Simulation summary

barium tin fluoride (BaSnF6) [No. 166] / r2SCAN shifted to the HSE06 gap / refractive index at 589 nm (across c): 1.50 / refractive index at 589 nm (along c): 1.52
barium palladium indium antimonide (BaPd2InSb) [No. 129] / DFT-r2SCAN / field gradient Vzz (Ba): 2.31 ×10²¹ V/m² / field gradient's asymmetry (Ba): 0.00 / quadrupole coupling size (Ba): 13.2 MHz / highest NQR line (Ba): 6.59 MHz / field gradient Vzz (In): 3.06 ×10²¹ V/m² / field gradient's asymmetry (In): 0.00
cobalt palladium platinum oxide (CoPdPt2O6) [No. 65] / r2SCAN+U / sizes of spin moments (with spin-orbit coupling, Co): 2.66 μB
lithium silver tin bromide (Li3Ag2SnBr8) [No. 160] / r2SCAN+rVV10 / nearest neighbours (Sn–Br): 2.58 Å / nearest neighbours (Li–Br): 2.61 Å / nearest neighbours (Ag–Br): 2.66 Å